We ran r2SCAN on a (010)-cut slab of Sc7Rh2Se2 (thickness: approx. 14 Å, indexing: ordered cell) and found that its work function is 3.79 eV.
When the point defect Bi_Sn (next to 1 Ge and 3 Sn) in monoclinic Sn5Ge4Si3 (space group Cm, No. 8) (site fraction 1/15) is calculated with r2SCAN, the density of states within about 0.4 eV of the Fermi level is 0.199 states/eV per atom.
When the monoclinic RuRh2Pt6(100) surface (space group C2/m, No. 12) (film thickness 8.2 Å) is calculated with r2SCAN+SOC, the work function is 5.11 eV.
When the (11-20) surface of Sr2CN2F2 (space group P-3m1) (10.0 Å film) is calculated with r2SCAN+SOC, the theoretical smallest direct gap is 3.279 eV.
We ran vdW-DF2 on the point defect Pb_Bi in a sheet of MgZnBi (site fraction 1/8) and found that its theoretical gap between filled and empty levels is 0.000 eV.
When the tetragonal TiW2(100) surface (space group I4/mmm, No. 139) (film thickness 11.0 Å) is calculated with PBEsol, the surface energy is 3.43 J/m2.
When the tetragonal Pt2Ni(001) surface (space group I41/amd, No. 141) (film thickness 5.7 Å) is calculated with r2SCAN, the surface energy is 2.39 J/m2.
When the point defect As_Se in orthorhombic K2AgVSe4 (space group Fddd, No. 70) (site fraction 1/16) is calculated with PBEsol (remark: doubtful: it relaxed to a cell whose proportions differ from the given one's by over 8%), the theoretical widest gap near the Fermi level is 0.574 eV and the theoretical gap between filled and empty levels is 0.141 eV.
We ran optB88-vdW on ZrTi3B2 (space group Cm) and found that its density of states within about 0.4 eV of the Fermi level is 0.870 states/eV per atom and its energy of mixing from Zr2B and Ti2B in the C2/m structure is 39.20 meV/atom.
When the point defect Cu_Ge in thortveitite-type scandium pyrogermanate (16.7% Cu substitution) is calculated with PBEsol, the net spin moment of the cell is 1 μB and the largest spin moment on one atom is 0.333 μB.
We ran HSE06 on the (001) surface of MgRh2Si (space group Cmcm) (14.0 Å film) (remark: doubtful: it includes the strain energy of another functional's geometry) and found that its surface energy is 1.92 J/m2.
When the orthorhombic NbAu(100) surface (space group Cmme, No. 67) (film thickness 5.4 Å) is calculated with PBEsol, the work function is 4.30 eV.
We ran HISS on the cubic Mn2FeSn(110) surface (space group F-43m, No. 216) (film thickness 6.3 Å) (remark: doubtful: it includes the strain energy of another functional's geometry) and found that its surface energy is 0.32 J/m2.
We ran MACE-MPA-0 (machine-learned potential) on the point defect Cd_Ga (site 4 of 4) in monoclinic InGa4Al3As8 (space group Pm, No. 6) (site fraction 1/16) and found that its substitution energy is 0.59 eV.
When Ba2Ni3PdP8 (space group P-4m2) is calculated with HISS+SOC, the volume is 17.7 Å³/atom.
When the trigonal Ni2AgIn2(11-20) surface (space group P3m1, No. 156) (film thickness 8.6 Å) is calculated with LDA, the work function is 4.64 eV.